{"compound": "Cs₂AuBr", "space_group": "Fm3̄m, No. 225", "method": "PET-MAD-S 1.6 (machine-learned potential)", "min. optical phonon freq. at Γ (imag. as negative) [cm^-1]": 46.79}
{"compound": "In₂Al₂NP₃", "space_group": "Pmm2, No. 25", "system": "-3% uniaxial deformation along [010]", "method": "PBEsol", "min. optical phonon freq. at Γ (imag. as negative) [cm^-1]": 62.06}
{"compound": "La₂PdSi₃", "space_group": "Pmm2, No. 25", "system": "(001)-plane biaxial strain: +3%, cell clamped out of plane", "method": "r2SCAN+SOC", "N(E) within ~0.2 eV of E_F [states/eV per atom]": 0.406}
{"compound": "Ca3PbTe2Br4", "space_group": "Pm", "method": "rVV10", "atomic volume [Å3/atom]": 33.4}